Computed values

SevenNet-l3i5+D3(BJ) (machine-learned potential) predicts that MgZn₅STe₄Se [Pm, No. 6] has a polycrystalline shear wave velocity of 1.865 km s⁻¹ and a θD^el of 209.7 K.
PET-MAD-S 1.6 (machine-learned potential) gives the Au_Cu defect in Ca₂Pt₃CuGa₄ [P4̄m2, No. 115] (1-in-4 replacement) an energy of substitution of -0.48 eV.